{"compound": "rhombohedral Ba3 Ir1 O6 Sr1", "space_group": "R-3c, #167", "system": "(02-21) slab, terminated by O (out of BaSrO₂) over O, Ba, Ir, Ba, O, O, BaSrO₂ and O, from the bulk band edges", "method": "DFT-r2SCAN", "VBM depth below vacuum [eV]": 2.95}
{"compound": "Al1 N1", "system": "diffusion of the Y(Al)-V(Al) complex, triply negative", "method": "CCSD(T) embedded in RPA+", "remark": "this method missed its lab check", "(0 0 1) in-plane migration barrier [eV]": 2.85}
{"compound": "cubic Al1 Ga3 N4", "space_group": "P-43m, #215", "system": "N monovacancy (V(N))", "method": "DFT-HSE06", "triple donor level (3+/2+) above Ev [eV]": 0.48, "triple donor level (3+/2+) below Ec [eV]": 3.15, "double donor level (2+/1+) above Ev [eV]": 0.54, "double donor level (2+/1+) below Ec [eV]": 3.09, "donor level (1+/0) above Ev [eV]": 3.32, "donor ionization energy (1+/0) [eV]": 0.31}
{"compound": "Si", "system": "interstitial C (Cᵢ)", "method": "r²SCAN with HSE06 band edges", "E_ZPL (electron capture, initial charge +1) [eV]": 0.72, "relaxation energy for electron capture in charge state +1 [eV]": 0.16, "free-to-bound emission peak (radiative electron capture, initial q = +1) [eV]": 0.55, "emission linewidth at 300 K for electron capture by the +1 charge state [eV]": 0.25}
{"compound": "monoclinic Ba1 F10 Te2", "space_group": "C2/c, #15", "system": "(40-1) slab, terminated by F (out of 3 F) over TeF (out of TeF₂), F (out of TeF₂), 2 F (out of 3 F) and Ba, from the bulk band edges", "method": "DFT-HSE06", "CBM depth below vacuum [eV]": 1.66}
{"compound": "Sc5TaC4", "space_group": "C2/m", "system": "(20-1) surface, ending in Sc over 2 C", "method": "DFT-r2SCAN", "work function Φ [eV]": 2.46}
{"compound": "rhombohedral perovskite LaAlO₃", "system": "interstitial H neighboring a N substitutional on O (Hᵢ–N(O))", "method": "DFT-r2SCAN", "remark": "the host may rearrange around N_O–H_i(+2)", "transition level (4+/2+) above Ev [eV]": 0.10, "transition level (2+/0) above Ev [eV]": 0.23}
{"compound": "orthorhombic F6 Sr1 Zr1", "space_group": "Cmme, #67", "system": "F monovacancy (V(F)), 16o site at (0.19, 0.13, 0.74)", "method": "r²SCAN with HSE06 band edges", "spectral width of the emission at T = 300 K (h⁺ capture, initial q = 0) [eV]": 0.79}
{"compound": "alpha-quartz GeO₂", "system": "O monovacancy neighboring a P substitutional on Ge (V(O)–P(Ge))", "method": "DFT-r2SCAN", "binding energy ((P(Ge)–V(O))• formed from P(Ge)• + V(O)×, > 0 is attractive) [eV]": -1.02}
{"compound": "monoclinic Hf1 O4 Zr1", "space_group": "Pc, #7", "system": "zirconium–oxygen divacancy (V(Zr)–V(O)), compositionally ordered alloy", "method": "DFT-r2SCAN", "remark": "v_O–v_Zr(-6) may not be converged", "metastable transition level (5−/6−) above Ev [eV]": 4.66}
{"compound": "orthorhombic Al4 Bi2 O9", "space_group": "Pbam, #55", "system": "neutral Bi monovacancy (V(Bi)), bismuth-rich environment", "method": "DFT-r2SCAN", "formation energy without structural relaxation [eV]": 8.75, "ΔM_tot [μB]": 1}
{"compound": "Mg2SnSiAs4", "space_group": "I-4", "system": "Sn vacancy, in the growth that favours it most", "method": "r²SCAN+rVV10 with HSE06 band edges", "remark": "further charges may be stable", "defect formation energy of the -4 charge state for EF at the valence band edge [eV]": 8.93}
{"compound": "orthorhombic Pt1 Se1 Sn1", "space_group": "Pca2₁, #29", "system": "Sb substitutional on Se (Sb(Se))", "method": "r²SCAN with HSE06 band edges", "acceptor ionization energy (0/1−) [eV]": 0.01, "acceptor level (0/1−) below Ec [eV]": 0.64}
{"compound": "BiIn2GaS6", "space_group": "P21/m", "system": "In vacancy, site 2e at 0.24 0.25 0.78", "method": "DFT-HSE06", "transition level (3+/1+) above Ev [eV]": 0.37, "transition level (3+/1+) below Ec [eV]": 2.35, "transition level (1+/1−) above Ev [eV]": 1.43, "transition level (1+/1−) below Ec [eV]": 1.29, "transition level (1−/3−) above Ev [eV]": 1.44, "transition level (1−/3−) below Ec [eV]": 1.28}
{"compound": "orthorhombic Al1 Pt1 Tb1", "space_group": "Pnma, #62", "system": "(101) slab, terminated by TbPt over Tb", "method": "DFT-r2SCAN", "work function Φ [eV]": 3.06}
{"compound": "RhB", "space_group": "P63/mmc", "system": "(0001) surface, ending in half a plane of B over Rh", "method": "DFT-r2SCAN", "work function Φ [eV]": 5.29}